{"formula": "CuCr2S3Br", "sg": "R-3m", "xc": "r2SCAN+rVV10 fit to orders", "Weiss constant from a fit to ordered spin states [K]": 143}
{"formula": "BrGdI", "sg": "R3m, No. 160", "xc": "r2SCAN+rVV10 fit to orders", "Weiss constant from a fit to ordered spin states [K]": 718, "mean-field TC from exchange constants fitted to the energies of magnetic configurations [K]": 718, "spin-wave stiffness D from energy mapping [meV Å²]": 33}
{"formula": "O₈V₅", "sg": "Pbca, No. 61", "case": "transition: Curie", "xc": "r2SCAN+U fit to orders", "Weiss constant from a fit to ordered spin states [K]": 356}
{"formula": "cobalt pyrovanadate", "sg": "Fdd2, No. 43", "case": "transition: Néel", "xc": "r2SCAN+U fit to orders", "Weiss constant from a fit to ordered spin states [K]": 23}